Calculated properties

La2Rh3GaGe4 in P-4m2; DFT-r2SCAN; resistivity × MFP, worst axis: 31.7 ×10⁻¹⁶ Ω m²